We ran DFT (PBEsol) on orthorhombic In₂O₃ (indium(III) oxide) in Pbcn (remark: doubtful: it includes the strain energy of another functional's geometry) and found that its formation energy is -1.62 eV/atom. As measured, In2O3 (Ia-3) has a formation enthalpy of -930.9 kJ/mol (298 K).

When La4CrWO12 in Amm2 is calculated with optB88-vdW (remark: doubtful: it includes the strain energy of another functional's geometry), the formation energy is -3.18 eV/atom.